Task: estimate the PET-OMat-S (machine-learned potential) result for NbLi3S3Te (space group R3m, #160) (+2% biaxial strain in (0001), no Poisson relaxation).
Answer: energy relative to the unstrained cell 1.794 meV/atom and mean in-plane stress, positive in tension 0.456 GPa

Q: What does MACE-MPA-0 (machine-learned potential) give for AlIn3NP3 (space group Cm, #8) (applied [001]–[010] shear of +1.8%)?
A: The energy relative to the unstrained cell is 0.626 meV/atom and the shear stress is 0.530 GPa.

Task: estimate the MACE-MPA-0 (machine-learned potential) result for InAg2NaCl6 (space group R3, #146) (-4.5% biaxial strain in (0001), no Poisson relaxation).
Answer: energy relative to the unstrained cell 23.22 meV/atom and mean in-plane stress, positive in tension -3.557 GPa

Q: What does AM05 give for antiperovskite PbSr3O (+2% biaxial strain in (110), no Poisson relaxation)?
A: The energy relative to the unstrained cell is 7.470 meV/atom and the mean in-plane stress, positive in tension is 2.114 GPa.

Task: estimate the DFT-r2SCAN result for BaSrMo2O8 (space group Pm) (+1.6% biaxial strain in the (100) plane, other dimensions held).
Answer: energy relative to the unstrained cell 2.766 meV/atom and mean in-plane stress, positive in tension 1.633 GPa

Task: estimate the DFT-PBEsol result for PbSnBa2O6 (space group C2/m, #12) (ε = +2% along [100], all other strain components zero).
Answer: energy relative to the unstrained cell 3.888 meV/atom and uniaxial stress, positive in tension 4.095 GPa

Q: What does PET-OMat-S (machine-learned potential) give for BaCN2 (space group R-3m) (-0.5% biaxial strain in the (0001) plane)?
A: The energy relative to the unstrained cell is 0.184 meV/atom and the mean in-plane stress, positive in tension is -0.307 GPa.

Task: estimate the DFT-r2SCAN result for ordered Sr0.5Ca0.5S (space group R-3m, #166) (+3% biaxial strain in (10-10), no Poisson relaxation).
Answer: energy relative to the unstrained cell 17.48 meV/atom and mean in-plane stress, positive in tension 3.572 GPa

Q: What does BEEF-vdW give for alpha′-InAg3 (+1% strain applied along the [111] axis) (remark: doubtful: the k-mesh, or the interpolation on it, may be too coarse)?
A: The energy relative to the unstrained cell is 0.006 meV/atom and the uniaxial stress, positive in tension is 0.249 GPa.

Task: estimate the DFT-PBEsol result for PtSrTeO6 (space group P312, #149) (-3% equibiaxial strain in (0001)).
Answer: energy relative to the unstrained cell 21.47 meV/atom and mean in-plane stress, positive in tension -8.178 GPa

Q: What does rVV10 give for SnMo2S5Se (space group Cm) (-2% biaxial strain in the (001) plane) (remark: doubtful)?
A: The energy relative to the unstrained cell is 5.243 meV/atom.

Task: estimate the DFT-PBEsol result for MgCN2 (space group R-3m, #166) (ε = +3% along [0001], all other strain components zero).
Answer: energy relative to the unstrained cell 11.13 meV/atom and uniaxial stress, positive in tension 11.07 GPa

Task: estimate the rev-vdW-DF2 result for ordered Zr0.5Ti0.5S2 (space group P-3m1, #164) (-2.25% equibiaxial strain in (0001)).
Answer: energy relative to the unstrained cell 11.25 meV/atom and mean in-plane stress, positive in tension -3.981 GPa

Task: estimate the DFT-PBEsol result for chalcopyrite MgSiAs2 (space group I-42d) (-1.5% biaxial strain in the (001) plane).
Answer: energy relative to the unstrained cell 2.131 meV/atom and mean in-plane stress, positive in tension -0.997 GPa

Q: What does DFT (LDA) give for Rb4HClBr2 (space group P2/m, #10) (-3% strain applied along the [001] axis)?
A: The energy relative to the unstrained cell is 1.282 meV/atom and the uniaxial stress, positive in tension is -0.390 GPa.

Task: estimate the DFT (LDA) result for BiMgRb (space group P4/nmm, #129) (-0.75% equibiaxial strain in (110)).
Answer: energy relative to the unstrained cell 0.613 meV/atom and mean in-plane stress, positive in tension -0.400 GPa